Simulation summary

Tl2Zr3Te6 [#12], neutral vacant zirconium site / r2SCAN+rVV10 / change of the net moment by a vacancy 0.00 μB
Ti2WO6 [P-31m], neutral Ti vacancy / r²SCAN / change of the net moment by a vacancy -4.05 μB
Al2GeTe [#122], neutral vacant tellurium site / r2SCAN+rVV10 / change of the net moment by a vacancy 0.00 μB
YSb3Te6 [#11], neutral vacant antimony site / r2SCAN+rVV10 / change of the net moment by a vacancy 0.00 μB
ordered Cd0.2Zn0.8Se [#119], neutral vacant selenium site / r²SCAN / change of the net moment by a vacancy 0.00 μB
ZnMn3Te4 [#215], neutral vacant tellurium site / r2SCAN+rVV10 / change of the net moment by a vacancy 0.00 μB
Na3Ba3Au2 [#189], neutral vacant sodium site / r²SCAN / change of the net moment by a vacancy 0.00 μB
BaVN2 [P4/nmm], neutral N vacancy / r²SCAN / change of the net moment by a vacancy 2.9 μB
KLa5Se8 [#82], neutral vacant lanthanum site / r2SCAN+rVV10 / change of the net moment by a vacancy 1 μB
ordered GeSe0.5S0.5 [#11], neutral vacant sulfur site / r²SCAN / change of the net moment by a vacancy 0.00 μB
Pd4As3Se5 [#146], neutral vacant selenium site / r²SCAN / change of the net moment by a vacancy 0.00 μB
LaPdGa [Pnma], neutral Ga vacancy / r²SCAN / change of the net moment by a vacancy 0.00 μB